DFT results

formula & system & method & remark & result \\
\hline
amorphous In-Ga-Zn oxide (In:Ga:Zn = 1:1:2) & O atom (neighbours Zn at 1.87 Å (which has 3 O), Zn at 1.96 Å (4 O), Zn at 1.97 Å (5 O), In at 2.26 Å (5 O); 2.96 Å from the defect) at an O vacancy (charge +2; the missing O was bonded to 1 Ga and 2 Zn; nearest metals Zn at 2.4 Å, Zn at 2.5 Å, Ga at 3.0 Å, Zn at 3.1 Å and Ga at 3.3 Å), 1 eV broadening, energy scale calibrated to ZnO's measured peak & r²SCAN with half a core hole & such values missed their lab check; a learned potential made the glass & oxygen K-edge XAS onset (0.25 Mb cross-section threshold) 531.69 eV; absorption-weighted mean photon energy ⟨E⟩ at the O K edge from 528 to 548 eV 539.11 eV; energy of the 1st of 4 peaks in the oxygen K-edge X-ray absorption spectrum 535.8 eV; position of the 2nd of 4 oxygen K-edge absorption peaks 539.4 eV; oxygen K-edge NEXAFS peak position (3rd peak out of 4) 544.1 eV; photon energy of the 4th of 4 absorption maxima at the oxygen K edge 547.5 eV \\
amorphous InGaZnO4 of low density (5.24 g/cm³) & O atom (neighbours Ga at 1.85 Å (which has 4 O), Zn at 1.98 Å (4 O), In at 2.17 Å (6 O)), defect-free, quenched sample 8, 1 eV broadening, energy scale calibrated to ZnO's measured peak & r²SCAN with half a core hole & such values missed their lab check; a learned potential made the glass & oxygen K-edge XAS onset (0.25 Mb cross-section threshold) 531.25 eV; absorption-weighted mean photon energy ⟨E⟩ at the O K edge from 528 to 548 eV 538.70 eV; energy of the 1st of 2 peaks in the oxygen K-edge X-ray absorption spectrum 537.7 eV; position of the 2nd of 2 oxygen K-edge absorption peaks 539.6 eV \\
amorphous multicomponent oxide with In, Ga and Zn cations in a mole ratio of 1:2:1 & O atom (neighbours Ga at 1.89 Å (which has 5 O), Zn at 2.04 Å (4 O), In at 2.19 Å (6 O), In at 2.32 Å (7 O)), quenched structure 7, no defects, broadening of 1 eV, energy axis shifted so the ZnO peak matches experiment & LAK with a full core hole on r²SCAN geometries & such values missed their lab check; a learned potential made the glass & oxygen K-edge XAS onset (0.25 Mb cross-section threshold) 531.77 eV; absorption-weighted mean photon energy ⟨E⟩ at the O K edge from 528 to 548 eV 538.59 eV; energy of the 1st of 4 peaks in the oxygen K-edge X-ray absorption spectrum 535.6 eV; position of the 2nd of 4 oxygen K-edge absorption peaks 538.7 eV; oxygen K-edge NEXAFS peak position (3rd peak out of 4) 542.2 eV; photon energy of the 4th of 4 absorption maxima at the oxygen K edge 545.5 eV \\
amorphous In-Ga-Zn oxide (In:Ga:Zn = 4:2:3) & O atom (of a hydroxyl; neighbours Ga at 1.89 Å (which has 5 O), Zn at 1.93 Å (4 O); H at 0.995 Å; 0.99 Å from the defect) at interstitial H (charge +1; as a hydroxyl; nearest metals Ga at 2.3 Å, Zn at 2.4 Å, Ga at 2.8 Å, In at 3.1 Å and Zn at 3.2 Å), 1 eV broadening, energy scale calibrated to ZnO's measured peak & r²SCAN with a full core hole & such values missed their lab check; a learned potential made the glass & oxygen K-edge XAS onset (0.25 Mb cross-section threshold) 533.94 eV; absorption-weighted mean photon energy ⟨E⟩ at the O K edge from 528 to 548 eV 539.38 eV; oxygen K-shell absorption peak energy E$_{p}$ (only peak) 538.9 eV \\
a-Ga-Zn-O (cation ratio Ga:Zn = 1:5) & O atom (neighbours Zn at 1.96 Å (which has 4 O), Zn at 1.97 Å (4 O), Zn at 2.04 Å (4 O), Zn at 2.05 Å (4 O)), quenched structure 6, no defects, broadening of 1 eV, energy axis shifted so the ZnO peak matches experiment & r²SCAN with a full core hole & such values missed their lab check; a learned potential made the glass & oxygen K-edge XAS onset (0.25 Mb cross-section threshold) 532.15 eV; absorption-weighted mean photon energy ⟨E⟩ at the O K edge from 528 to 548 eV 538.51 eV; energy of the 1st of 3 peaks in the oxygen K-edge X-ray absorption spectrum 534.9 eV; position of the 2nd of 3 oxygen K-edge absorption peaks 541.7 eV; oxygen K-edge NEXAFS peak position (3rd peak out of 3) 543.9 eV \\
amorphous multicomponent oxide with In, Ga and Zn cations in a mole ratio of 1:4:1 & O atom (neighbours Ga at 1.89 Å (which has 4 O), In at 2.11 Å (5 O), Ga at 2.16 Å (5 O), In at 2.21 Å (6 O)), quenched structure 2, no defects, broadening of 1 eV, energy axis shifted so the ZnO peak matches experiment & LAK with a full core hole on r²SCAN geometries & such values missed their lab check; a learned potential made the glass & oxygen K-edge XAS onset (0.25 Mb cross-section threshold) 532.31 eV; absorption-weighted mean photon energy ⟨E⟩ at the O K edge from 528 to 548 eV 538.73 eV; energy of the 1st of 4 peaks in the oxygen K-edge X-ray absorption spectrum 534.6 eV; position of the 2nd of 4 oxygen K-edge absorption peaks 537.1 eV; oxygen K-edge NEXAFS peak position (3rd peak out of 4) 540.5 eV; photon energy of the 4th of 4 absorption maxima at the oxygen K edge 546.7 eV \\
a-In-Zn-O (cation ratio In:Zn = 2:1) & O atom (neighbours Zn at 2.06 Å (which has 4 O), In at 2.17 Å (5 O), In at 2.18 Å (6 O), In at 2.18 Å (5 O); 3.25 Å from the defect) at an O vacancy (charge 0; the missing O was bonded to 3 In and 1 Zn; nearest metals In at 1.6 Å, Zn at 1.8 Å, In at 2.0 Å, In at 2.9 Å and In at 3.7 Å), broadening = 1 eV, energy calibrated to expt. ZnO peak & LAK with a full core hole on r²SCAN geometries & such values missed their lab check; a learned potential made the glass; includes a lasting rearrangement of the glass & oxygen K-edge XAS onset (0.25 Mb cross-section threshold) 531.47 eV; absorption-weighted mean photon energy ⟨E⟩ at the O K edge from 528 to 548 eV 538.14 eV; energy of the 1st of 2 peaks in the oxygen K-edge X-ray absorption spectrum 534.6 eV; position of the 2nd of 2 oxygen K-edge absorption peaks 538.1 eV \\
amorphous In-Ga-Zn oxide (In:Ga:Zn = 1:3:6) & O atom (neighbours Zn at 1.92 Å (which has 4 O), Zn at 1.94 Å (5 O), Zn at 1.97 Å (5 O), Zn at 2.01 Å (5 O)), defect-free, quenched sample 5, 1 eV broadening, energy scale calibrated to ZnO's measured peak & r²SCAN with half a core hole & such values missed their lab check; a learned potential made the glass & oxygen K-edge XAS onset (0.25 Mb cross-section threshold) 531.89 eV; absorption-weighted mean photon energy ⟨E⟩ at the O K edge from 528 to 548 eV 539.30 eV; energy of the 1st of 2 peaks in the oxygen K-edge X-ray absorption spectrum 535.0 eV; position of the 2nd of 2 oxygen K-edge absorption peaks 543.5 eV \\
amorphous multicomponent oxide with In, Ga and Zn cations in a mole ratio of 2:3:1 & O atom (neighbours Ga at 1.86 Å (which has 4 O), In at 2.08 Å (5 O), In at 2.09 Å (6 O)), quenched structure 5, no defects, broadening of 1 eV, energy axis shifted so the ZnO peak matches experiment & r²SCAN with half a core hole & such values missed their lab check; a learned potential made the glass & oxygen K-edge XAS onset (0.25 Mb cross-section threshold) 531.73 eV; absorption-weighted mean photon energy ⟨E⟩ at the O K edge from 528 to 548 eV 538.93 eV; energy of the 1st of 3 peaks in the oxygen K-edge X-ray absorption spectrum 533.6 eV; position of the 2nd of 3 oxygen K-edge absorption peaks 539.6 eV; oxygen K-edge NEXAFS peak position (3rd peak out of 3) 544.6 eV \\
amorphous In-Zn oxide (In:Zn = 1:1) & O atom (neighbours Zn at 1.92 Å (which has 4 O), In at 2.10 Å (5 O), In at 2.25 Å (7 O)), defect-free, quenched sample 7, 1 eV broadening, energy scale calibrated to ZnO's measured peak & r²SCAN with a full core hole & such values missed their lab check; a learned potential made the glass & oxygen K-edge XAS onset (0.25 Mb cross-section threshold) 530.81 eV; absorption-weighted mean photon energy ⟨E⟩ at the O K edge from 528 to 548 eV 538.41 eV; energy of the 1st of 4 peaks in the oxygen K-edge X-ray absorption spectrum 532.5 eV; position of the 2nd of 4 oxygen K-edge absorption peaks 536.4 eV; oxygen K-edge NEXAFS peak position (3rd peak out of 4) 541.5 eV; photon energy of the 4th of 4 absorption maxima at the oxygen K edge 546.8 eV \\
a-In-Ga-O (cation ratio In:Ga = 1:5) & O atom (neighbours Ga at 1.84 Å (which has 4 O), Ga at 1.85 Å (5 O), In at 2.24 Å (5 O)), quenched structure 3, no defects, broadening of 1 eV, energy axis shifted so the ZnO peak matches experiment & r²SCAN with half a core hole & such values missed their lab check; a learned potential made the glass & oxygen K-edge XAS onset (0.25 Mb cross-section threshold) 531.98 eV; absorption-weighted mean photon energy ⟨E⟩ at the O K edge from 528 to 548 eV 538.97 eV; energy of the 1st of 4 peaks in the oxygen K-edge X-ray absorption spectrum 536.3 eV; position of the 2nd of 4 oxygen K-edge absorption peaks 538.1 eV; oxygen K-edge NEXAFS peak position (3rd peak out of 4) 540.0 eV; photon energy of the 4th of 4 absorption maxima at the oxygen K edge 545.4 eV \\
amorphous Ga2O3 & O atom (neighbours Ga at 1.88 Å (which has 4 O), Ga at 1.93 Å (4 O), Ga at 1.94 Å (5 O); 2.36 Å from the defect) at an O vacancy (charge 0; the missing O was bonded to 3 Ga; nearest metals Ga at 1.5 Å, Ga at 1.6 Å, Ga at 2.1 Å, Ga at 3.2 Å and Ga at 3.4 Å), 1 eV broadening, energy scale calibrated to ZnO's measured peak & LAK with a full core hole on r²SCAN geometries & such values missed their lab check; a learned potential made the glass & oxygen K-edge XAS onset (0.25 Mb cross-section threshold) 532.00 eV; absorption-weighted mean photon energy ⟨E⟩ at the O K edge from 528 to 548 eV 538.73 eV; energy of the 1st of 3 peaks in the oxygen K-edge X-ray absorption spectrum 534.9 eV; position of the 2nd of 3 oxygen K-edge absorption peaks 537.9 eV; oxygen K-edge NEXAFS peak position (3rd peak out of 3) 540.2 eV \\